DFT results

crystal, space group, case, theory, remark, result, expt.
tetragonal HgLi2Te2, "I4/mmm, tetragonal", -, HSE06 hybrid DFT, -, formation energy per atom -0.65 eV atom⁻¹, -
orthorhombic GaAl3P2AsSb, "Pmm2, orthorhombic", -, HISS, doubtful, hole effective mass mh* harmonically averaged over directions 0.360 m₀, -
scheelite SrWO4, I41/a, -, r2SCAN meta-GGA, -, V/N 14.7 Å³/atom, -
cubic InSn3O, "Pm-3m, cubic", "+2% biaxial strain in the (001) plane, other dimensions held", HSE06 hybrid DFT, -, calculated bandgap 0.00 eV, -
tetragonal AgPtSc, "I4mm, tetragonal", -, rev-vdW-DF2, -, V/N 17.8 Å³/atom, -
tetragonal Cd4MgSe5, "I-4, tetragonal", -, DFT (PBEsol), -, CBM effective mass 0.09 m₀, -
tetragonal Co2Zr2Ca, "I4/mmm, tetragonal", -, HISS, -, N(E) within ~0.2 eV of EF 0.555 states/eV per atom; C11 118.3 GPa; C12 130.1 GPa; C13 72.40 GPa; C33 130.2 GPa; C44 29.93 GPa, -
In3GaAs3Sb, Cm, -, SevenNet-0 (machine-learned potential), -, θD^el 189.8 K, -
ZrNb2Si6, C222, -, MS1, -, formation energy per atom -0.41 eV atom⁻¹, -
rhombohedral TiSrO3, "R-3c, rhombohedral", -, WC, -, calculated bandgap 1.92 eV, "TiSrO3 (perovskite): band gap = 3.2 eV (indirect, approximate)"
tetragonal TiO2, "I4/mmm, tetragonal", -, r2SCAN meta-GGA, -, min. optical phonon freq. at Γ (imag. as negative) 15.29 cm-1, -
monoclinic CaSe3, "Pc, monoclinic", -, DFT (PBEsol), -, Ca-site bond length averaged over the 7 nearest neighbours 3.048 angstrom, -